Calculated properties

When W2Mo2NbCrC6 (Cm) (-1.2% biaxial strain in the (001) plane) is calculated with TASK, the theoretical electronic band gap is 0.00 eV.
We ran DFT (LDA) on HfNTi (P4/nmm, no. 129) (in the unit cell of HfCrN) and found that its density of electronic states g(E) within roughly 0.2 eV on either side of the Fermi level is 0.723 states/eV per atom.
We ran PBE0 on CoAsO4 (C2/m) and found that its theoretical minimum direct band gap is 5.137 eV.
We ran HISS on Cu3Fe6Ni2Pd (P4/mmm, no. 123) (-0.75% isotropic strain within the (001) plane) and found that its density of electronic states g(E) within roughly 0.4 eV on either side of the Fermi level is 0.355 states/eV per atom, its spin polarization near the Fermi level is -43.14 % and its highest spin magnetic moment among all atomic sites is 3.283 Bohr magnetons.